Computed values

HISS + one-dimensional multiphonon theory with HSE06 coupling run on monoclinic HfO₂, Co in an interstitial position, net spin 1 μB at charge +2 and 2 μB at charge +1 (remark: a lower electronic state was found; other routes probably dominate; such values missed their lab check badly, and real capture can be far faster) finished: electron capture cross-section σn at 300 K via direct multiphonon emission, defect charge q = +2 before capture = 3.2e-22 cm²
HSE06 + one-dimensional multiphonon theory run on beta-Si₃N₄, Ti in an interstitial position, net spin 2 μB at charge 0 and 1 μB at charge -1, in a metastable form at charge -1 (remark: one charge is never the lowest (negative U); such values missed their lab check badly, and real capture can be far faster) finished: electron capture cross-section σn at 300 K via direct multiphonon emission, defect charge q = 0 before capture = 3.9e-17 cm², electron capture cross-section σn at 150 K via direct multiphonon emission, defect charge q = 0 before capture = 5.8e-17 cm², electron capture cross-section σn at 450 K via direct multiphonon emission, defect charge q = 0 before capture = 2.9e-17 cm², direct multiphonon electron capture coefficient at 300 K for the defect in charge state 0 = 5.3e-10 cm³/s, activation energy of the electron capture cross-section near 300 K, charge state 0 = -0.02 eV
HISS + one-dimensional multiphonon theory with HSE06 coupling run on wurtzite GaN [P63mc], interstitial W, net spin 1 μB at charge +3 and 2 μB at charge +2, in a metastable form at charge +2 (remark: from an extrapolated curve; near or past the s-wave limit, so it only shows fast capture; depends on where the coupling is taken; such values missed their lab check badly, and real capture can be far faster) finished: electron capture cross-section σn at 300 K via direct multiphonon emission, defect charge q = +3 before capture = 8.3e-17 cm²
HISS + one-dimensional multiphonon theory with HSE06 coupling run on InGaZnO4 [P2/m], Ir on Ga's site, with its cations ordered, net spin 1 μB at charge +3 and 0 μB at charge +2 (remark: the repulsion is overstated; depends on where the coupling is taken; such values missed their lab check badly, and real capture can be far faster) finished: hole-capture cross section of the +2 charge state at 300 K, direct multiphonon process = 2.7e-23 cm²
r2SCAN + one-dimensional multiphonon theory with HSE06 coupling run on β-Ga₂O₃, N in an interstitial position, net spin 2 μB at charge +1 and 1 μB at charge 0, in a metastable form at charge +1 (remark: the host also self-traps holes; from an extrapolated curve; such values missed their lab check badly, and real capture can be far faster) finished: hole-capture cross section of the 0 charge state at 300 K, direct multiphonon process = 1.1e-15 cm²
r2SCAN + one-dimensional multiphonon theory with HSE06 coupling run on diamond cubic Si [Fd-3m], C on Si's site next to a vacancy of Si, net spin 1 μB at charge +1 and 0 μB at charge 0 (remark: the spin is unsure; may be a broken-symmetry spin state; the carrier changes its orbital on the way; such values missed their lab check badly, and real capture can be far faster) finished: hole-capture cross section of the 0 charge state at 300 K, direct multiphonon process = 9e-15 cm²
r2SCAN + one-dimensional multiphonon theory with HSE06 coupling run on 4H-SiC, H–P defect pair (Hᵢ–P_Si), on the hexagonal site of Si, net spin 1 μB at charge +1 and 0 μB at charge 0, in a metastable form at charge +1 (remark: one charge is never the lowest (negative U); the carrier changes its orbital on the way; other routes probably dominate; such values missed their lab check badly, and real capture can be far faster) finished: electron capture cross-section σn at 300 K via direct multiphonon emission, defect charge q = +1 before capture = 1.1e-21 cm²
HSE06 + one-dimensional multiphonon theory run on low quartz (SiO₂), Ge on the Si site, net spin 0 μB at charge 0 and 1 μB at charge -1 (remark: the same atoms are lower as another defect; one vibration describes it poorly; from an extrapolated curve; such values missed their lab check badly, and real capture can be far faster) finished: electron capture cross-section σn at 300 K via direct multiphonon emission, defect charge q = 0 before capture = 8.4e-20 cm², electron capture cross-section σn at 150 K via direct multiphonon emission, defect charge q = 0 before capture = 2e-24 cm², electron capture cross-section σn at 450 K via direct multiphonon emission, defect charge q = 0 before capture = 5.2e-18 cm², direct multiphonon electron capture coefficient at 300 K for the defect in charge state 0 = 1.4e-12 cm³/s, activation energy of the electron capture cross-section near 300 K, charge state 0 = 0.31 eV